Computed values

- hexagonal zirconium(III) nitride (space group P6₃/mmc), (101̄0) surface, d_slab = 8.2 Å: DFT (PBE) work function 3.9 eV; vs measured: ZrN (Fm-3m): work function 3.9 eV